According to DFT (r2SCAN), cubic MoMnCo2 (space group Fm-3m) has a calculated density of 8.81 g cm⁻³, a formation energy with respect to competing phases of 47 meV/atom, an energy of cohesion of 4.64 eV atom⁻¹ and a density of states at the Fermi level of 0.30 per eV per atom.
At the r2SCAN+rVV10 level, In3As2 (space group P-3m1) shows a calculated density of 6.06 g cm⁻³, a formation energy with respect to competing phases of 343 meV/atom, an energy of cohesion of 2.76 eV atom⁻¹ and a density of states at the Fermi level of 0.30 per eV per atom.
At the DFT (r2SCAN) level, tetragonal Li2Ba2Sr2Sc2HfO8Te2 (space group I4/mmm) shows a calculated density of 5.67 g cm⁻³, a formation energy with respect to competing phases of 54 meV/atom and an energy of cohesion of 5.80 eV atom⁻¹.
According to DFT (r2SCAN), Li5Ag4AuSc6In4O20 (space group C2/m) has a calculated density of 5.79 g cm⁻³ and a formation energy with respect to competing phases of 54 meV/atom.
According to DFT (r2SCAN), trigonal Bi2MgCdZnBr12 (space group P312) has a calculated density of 4.79 g cm⁻³, a formation energy with respect to competing phases of 29 meV/atom and an energy of cohesion of 2.50 eV atom⁻¹.
According to r2SCAN+rVV10, cubic sodium gallate (space group Fd-3m) has a calculated density of 5.22 g cm⁻³ and an energy of cohesion of 4.53 eV atom⁻¹. As measured, NaGaO2 (β-NaFeO2 type, Pna21) has a density of 3.91 g/cm³.
At the DFT (r2SCAN) level, calcite-type AlBO3 (space group R-3c) shows a calculated density of 3.60 g cm⁻³, a formation energy with respect to competing phases of 2 meV/atom and an energy of cohesion of 6.62 eV atom⁻¹.
According to r2SCAN+rVV10, RbIn9As8Te2 (space group P-4m2) has a calculated density of 5.48 g cm⁻³, a formation energy with respect to competing phases of 11 meV/atom and an energy of cohesion of 3.16 eV atom⁻¹.
At the DFT (r2SCAN) level, Mg11Zn4ScS16 (space group I4/mmm) shows a calculated density of 3.23 g cm⁻³, a formation energy with respect to competing phases of 92 meV/atom, an energy of cohesion of 3.82 eV atom⁻¹ and a density of states at the Fermi level of 0.06 per eV per atom.
At the DFT (r2SCAN) level, tetragonal ordered ScAs0.5P0.5 (space group P4/nmm) shows a calculated density of 4.13 g cm⁻³, a formation energy with respect to competing phases of 6 meV/atom, an energy of cohesion of 5.21 eV atom⁻¹ and a density of states at the Fermi level of 0.11 per eV per atom.
At the r2SCAN+U level, cubic Lu2Ni2O7 (space group Fd-3m) shows a calculated density of 8.45 g cm⁻³ and a formation energy with respect to competing phases of 33 meV/atom.
According to r2SCAN+rVV10, cubic potassium nitrate (space group P4332) has a calculated density of 0.94 g cm⁻³ and an energy of cohesion of 3.86 eV atom⁻¹. As measured, KNO3 (Pnma) has a density of 2.1 g/cm³ (298 K) and a cohesive energy of 1804.1 kJ/mol (enthalpy of atomisation at 298 K).